- Na3LiGa4Si8O24 (P2): an independent-particle absorption spectrum (r2SCAN, shifted to HSE06's gap) calculated height of the onset of absorption above the band gap 0.21 eV, birefringence at 589 nm 0.009, refractive index at 589 nm 1.67